Simulation summary

Crystal; Symmetry; System; Theory; Average S–Ga bond length over 4 bonds to the defect S [Å]
wurtzite GaN; P63mc; S on N's site, charge +1, C3v symmetry; RPBE at r²SCAN's lattice; 2.251